DFT results

Task: estimate the r²SCAN+rVV10 result for the coincidence interface of Si-terminated CoSi2(111) with N-terminated wurtzite AlN(000-1) (matched at 9:13 surface cells, rotated by 13.9°, AlN strained by 0.7% and 0.7%) (remark: not checked against measurements; an idealized interface; its electronic or magnetic state is unsure).
Answer: W_cl inside CoSi₂ (interfacial CoSi₂ layer stays attached) 3.26 J m⁻²